breakdown of RhCl(CO)2 already adsorbed on rhodium (111) into RhCl(CO)* and CO*
functional: harmonic transition-state theory on rev-vdW-DF2
remark: this method missed its lab check on barriers
200 °C forward rate constant, log10(k/s⁻¹): 10.1
300 °C forward rate constant, log10(k/s⁻¹): 10.6
400 °C forward rate constant, log10(k/s⁻¹): 11.0
log10 of the reverse reaction rate per site in s⁻¹ at unit coverages and 300 °C: 7.2
log10 of the reactive sticking coefficient at 300 °C: 0.0

electron-induced loss of a singly charged hydrogen cation from gas-phase CH2FCF3 leaving neutral CF3CHF and 2 free electrons, parent molecule: 1,1,1,2-tetrafluoroethane
functional: ωB97M-V//ωB97X-D3(BJ)
reaction threshold energy from thermochemistry at 0 K: 17.75 eV

gas-phase RuF2Cl2 fragmenting into RuF2Cl and atomic chlorine
functional: B2GP-PLYP-D3(BJ)//ωB97X-D3(BJ)
remark: not checked against measurements; a ground state's spin is unsure
bond dissociation energy (BDE) at 0 K: 2.18 eV

H-terminated Si(110) except at the reaction site, reaction In(CH3)3(g) → In(CH3)2* + CH3* (dissociative adsorption) at two bonded surface atoms (bare Si and bare Si), slab model with a 1.25 nm² lateral cell
functional: HSE06-D3(BJ)//r2SCAN+rVV10
remark: not checked against measurements
E_ads before reaction (negative = bound): -0.90 eV
overall reaction energy, from the separated reactants to the product: -3.38 eV

single Ta atom on freestanding monolayer 1H-TaS2 with an O_S substitutional defect in the upper face
functional: r2SCAN+rVV10 on rev-vdW-DF2 geometries
remark: not checked against measurements; noisy, as this method makes the sheet falsely magnetic
crossing barrier from the upper face to the lower face, with the landed adatom as initial state: 2.58 eV
activation energy for passing through the sheet from below, starting from the landing site: 2.92 eV

helium–oxygen neutral-atom pair in isolation, head-on approach along the lowest potential curve found, at the stated c.m. energy
functional: scalar-relativistic CCSD(T)
remark: not checked against measurements
minimum interatomic separation R_min in a collision at 1 eV: 1.527 Å
minimum interatomic separation R_min in a collision at 3 eV: 0.994 Å
minimum interatomic separation R_min in a collision at 10 eV: 0.683 Å
minimum interatomic separation R_min in a collision at 30 eV: 0.526 Å
minimum interatomic separation R_min in a collision at 100 eV: 0.3706 Å
minimum interatomic separation R_min in a collision at 300 eV: 0.2404 Å

Si2* -> 2 Si* on Al-terminated RuAl(100)
functional: optB88-vdW//rev-vdW-DF2
remark: not checked against measurements
ΔEr (each adsorbed species calculated separately): 0.03 eV

the gas-phase dissociative ionization e⁻ + InH3(OMe2) → InH3 + Me2O⁺ + 2 e⁻
functional: CCSD(T)//ωB97X-D3(BJ)
remark: not checked against measurements
reaction threshold energy from thermochemistry at 0 K: 10.54 eV

the reaction Ru(C6H6)(chd)(g) + 2 SiHCl3(g) → RuSi(s) + 2 C6H6(g) + SiCl4(g) + H2(g) + 2 HCl(g), chd: 1,3-cyclohexadiene
functional: ωB97M-V with measured sublimation enthalpies and rev-vdW-DF2's formation energy of the solid
remark: this method missed its lab check
reaction enthalpy at 298 K: -1.11 eV

alpha-quartz silica in P3221, C replacing Si neighboring interstitial K, defect charge 0, C1 point symmetry
functional: r2SCAN meta-GGA
shortest C–O bond length at the defect: 1.323 Å
net spin magnetic moment: 1 Bohr magnetons

Sc(SH)2 + SH⁺ product channel in the gas-phase dissociation of Sc(SH)3⁺
functional: ωB97M-V//ωB97X-D3(BJ)
remark: not checked against measurements
dissociation energy at 0 K: 5.20 eV

O vacancy near the interface of SiO2 on Si0.75Ge0.25(110) strained to Si, distance to interface 2 = 2.6 Å, in a-SiO2, Si coordination number 2
functional: HSE06 hybrid DFT
remark: one site in one model
net spin polarization N↑ − N↓ in charge state +1: 1 Bohr magnetons
shortest distance between Si atoms on opposite sides of the vacancy, charge state +1: 3.91 Å
Hirshfeld spin moment of the Si atom carrying the most spin, charge state +1: 0.66 Bohr magnetons

otherwise H-terminated 4H-SiC(0001) with bilayer steps, reaction SiH3* + H* → SiH2* + H2(g) (elimination from an adsorbed fragment; the group's H leaves with the other site's H, and its Si atom bonds to that site) at two neighbouring atoms of a step's edge (C-SiH3 and C-H), slab model with a 2.62 nm² lateral cell
functional: HSE06-D3(BJ)//r2SCAN+rVV10
remark: not checked against measurements
reaction energy including product desorption: 2.47 eV
surface reaction energy excluding product desorption: 2.40 eV
desorption energy E_des (gaseous product): 0.07 eV

amorphous phase of In-Ga-Zn-O with 1:1:4 cation stoichiometry, O atom (bonded to 1 Ga and 2 Zn; 2.86 Å from the defect) at interstitial H (charge -1; as H on metal; nearest metals Zn at 1.6 Å, Zn at 1.9 Å, Zn at 2.6 Å, Zn at 2.8 Å and Zn at 2.9 Å)
functional: r2SCAN meta-GGA
remark: not checked against measurements; a learned potential made the glass; usually not the lowest form at this charge; includes a lasting rearrangement of the glass; without the cell's charged background, about 0.2 eV higher per unit of positive charge; with the core hole its sign may differ
initial-state O 1s binding energy relative to the average for oxygen in the defect-free film: -0.25 eV
initial-state chemical shift of the O 1s XPS binding energy from the same atom's defect-free value: -0.10 eV

gaseous WCl2, name: tungsten dichloride
functional: CCSD(T)//ωB97X-D3(BJ)
remark: not checked against measurements; a ground state's spin is unsure
VIE: 8.21 eV
adiabatic ionization energy: 7.98 eV
EA (vertical): 1.82 eV
adiabatic electron affinity (EA_a): 2.07 eV
VDE of the anion: 2.07 eV

gaseous InCl3(thf), name: trichloro(tetrahydrofuran)indium
functional: ωB97X-D3(BJ)
largest Cl–In–O bond angle: 100 deg

a-InGaO (In:Ga = 2:1), O atom (of a hydroxyl; neighbours Ga at 1.91 Å (which has 4 O), Ga at 1.95 Å (5 O); H at 1.016 Å; 1.02 Å from the defect) at interstitial H (charge +1; as a hydroxyl; nearest metals Ga at 2.3 Å, Ga at 2.5 Å, In at 2.7 Å, In at 3.1 Å and In at 3.3 Å)
functional: r2SCAN meta-GGA
remark: not checked against measurements; a learned potential made the glass; includes a lasting rearrangement of the glass; without the cell's charged background, about 0.2 eV higher per unit of positive charge; with the core hole its sign may differ
initial-state O 1s binding energy relative to the average for oxygen in the defect-free film: 0.44 eV
initial-state chemical shift of the O 1s XPS binding energy from the same atom's defect-free value: 0.41 eV

CdTe (cadmium telluride) in F-43m, perfect dislocation with an angle of 60° between Burgers vector and line direction, Burgers vector 1/2⟨110⟩, line along ⟨110⟩, glide plane (111), core structure: glide set, with a 5/7 ring and a single period, dipole array with cores 22 Å apart
functional: HSE06 on r2SCAN geometries
remark: the same calculation in r2SCAN missed its lab check; depends a little on where the elastic correction puts the line; the structures' cores lie at unlike spacings
mean dislocation core energy difference from the lowest r2SCAN structure, averaged over Cd and Te cores: 0.040 eV/Å

clean GaAs(001)-c(4×4)β, reaction H2O(g) → OH* + H* (dissociative adsorption) at the two atoms of one dimer (bare As and bare As), the dimer is the middle one of its block, 1.28 nm² cell
functional: r2SCAN+rVV10
remark: not checked against measurements
E_ads before reaction (negative = bound): -0.28 eV
overall reaction energy, from the separated reactants to the product: 1.22 eV

reaction 1/5 Mo3Si(s) + MoBr4(g) → 8/5 MoBr2(s) + 1/5 SiBr4(g)
functional: r2SCAN+rVV10//rev-vdW-DF2
remark: this method missed its lab check, putting depositions too far uphill
electronic contribution to the reaction energy: -2.16 eV
Gibbs reaction energy at 200 °C, all gases at 1 bar each: -1.15 eV
Gibbs reaction energy at 300 °C, all gases at 1 bar each: -0.96 eV
Gibbs reaction energy at 400 °C, all gases at 1 bar each: -0.76 eV

tetragonal tin monoxide, Mo replacing Sn
functional: HSE06 hybrid DFT
remark: an unsure finite-size correction; less sure for a partly filled d or f shell; a charge may not be stable; this method missed its lab check
transition level ε(+1/0) measured from the VBM: 0.10 eV
transition level ε(+1/0) measured down from the CBM: 0.24 eV

C-type dysprosia, interstitial P
functional: r2SCAN with HSE06 band edges
remark: a lower state may be missing; such peaks were too low in GaN
emission peak energy for radiative hole capture in charge state -1: 2.36 eV

the aqueous cleavage of the Ge-O bond of GeF3-OSiH3 (a cluster model of SiGe's oxide) by F⁻, 3 further explicit waters, etchant at 1 mol/L, an alternative to the lowest path found, associative path
functional: r2SCAN-D4/SMD//B3LYP-D4
remark: this method missed its lab check; rough, as a constrained structure stands in for a saddle
maximum Gibbs energy rise from the reactants or any minimum to a later transition state at 25 °C: 43.0 kJ/mol

cleavage of the SiF-Si backbond by OH⁻ in water at a corner of the H-capped Si10 cage model of Si(111), extra explicit waters: 3, etchant: 1 M, mechanism: associative
functional: LC-ωPBE-D3(BJ)/SMD//B3LYP-D4
remark: this method missed its lab check; the change with temperature is unreliable
log₁₀(k_TST/s⁻¹) per bond (80 °C, [etchant] = 1 M): 3.2

clean TiN (100) facet, reaction Mo(PhEt)2 → Mo(PhEt)* + PhEt* (Mo(PhEt)2 = bis(ethylbenzene)molybdenum) at a full inhibitor layer of bis(dimethylamino)dimethylsilane (bound by SiMe2(NMe2)2 → SiC4H12N* + C2H6N*; 1.1 per nm²), less one molecule per cell,, surface cell area 1.78 nm², p = 10 Pa
functional: transition-state theory on r2SCAN+rVV10
remark: not checked against measurements; from a constrained structure, not a true saddle; with estimated vibrations
log10 of the reverse rate constant in s⁻¹ at 250 °C: 2.0

SiI2 on the Si-terminated (021) facet of TiSi2 in the C49 structure (axis convention a < c < b)
functional: r2SCAN+rVV10//rev-vdW-DF2
remark: the same calculation in rev-vdW-DF2 missed its lab check on binding energies; an adsorbate has partly split; some starts fell apart, so it may be short-lived
adsorption free energy in the harmonic approximation at 200 °C and 10 Pa: -1.23 eV
adsorption free energy in the harmonic approximation at 300 °C and 10 Pa: -0.96 eV
adsorption free energy in the harmonic approximation at 400 °C and 10 Pa: -0.70 eV

Ti(OiPr)4 adsorbed on Si0.5Ge0.5(100)-(2×1), with one H on each dimer atom, coverage 0.41 per nm², intact
functional: HSE06-D3//r2SCAN+rVV10
remark: not checked against measurements; one random arrangement of the alloy
adsorption energy (negative if bound): -0.95 eV

a-InGaO (In:Ga = 1:5), Ga atom (neighbours O at 1.83, 1.83, 1.90 and 1.93 Å; nearest metal Ga at 2.82 Å; 3.17 Å from the defect) at interstitial H (charge +1; as a hydroxyl; nearest metals Ga at 2.5 Å, Ga at 2.5 Å, Ga at 2.7 Å, Ga at 2.8 Å and Ga at 3.1 Å)
functional: r2SCAN meta-GGA
remark: not checked against measurements; a learned potential made the glass; without the cell's charged background, about 0.2 eV higher per unit of positive charge; with the core hole its sign may differ
initial-state Ga 1s binding energy relative to the average for gallium in the defect-free film: 0.45 eV
initial-state chemical shift of the Ga 1s XPS binding energy from the same atom's defect-free value: 0.51 eV

w-Al0.83Sc0.17N:La with La at 12.5% of cation sites, σ = 0, single SQS configuration, Al34Sc8La6N48
functional: r2SCAN meta-GGA
longitudinal wave velocity along the c axis at constant electric displacement: 8.21 km/s

bare Ru(0001), reaction Ru(chd)(CO)3 → C9H7O3Ru* + H* (by C-H scission; Ru(chd)(CO)3 = tricarbonyl(1,3-cyclohexadiene)ruthenium) at a full inhibitor layer of acetylacetone (enol) (bound by Hacac → C5H7O2* + ½ H2; 2.5 per nm²), less one molecule per cell,, 1.57 nm² cell, gas at 10 Pa
functional: transition-state theory on optB88-vdW//r2SCAN+rVV10
remark: not checked against measurements; assumes that the H is carried off; with estimated vibrations
log₁₀ of the net reaction rate per surface site (s⁻¹) at 150 °C, side reactions ignored: -0.4
log₁₀ of the net reaction rate per surface site (s⁻¹) at 250 °C, side reactions ignored: 2.2
log₁₀ of the net reaction rate per surface site (s⁻¹) at 350 °C, side reactions ignored: 3.7

GaN (gallium nitride), N interstitial, charge +2, spin 1/2, about C1 symmetry, nucleus: Ga with 4 N at 1.92 to 1.95 Å, 5.38 Å from the atom with the most spin
functional: DD-PBE0 on HSE06 geometries
remark: the isotropic part lacks core polarization
isotropic hyperfine parameter a(⁶⁹Ga): 9.52 MHz
⁶⁹Ga anisotropic hyperfine parameter b (A∥ = a + 2b): 1.31 MHz

gaseous (SiF3)2O, name: hexafluorodisiloxane
functional: ωB97M-V//ωB97X-D3(BJ)
remark: not checked against measurements; the ion is at best metastable
VDE of the anion: 2.72 eV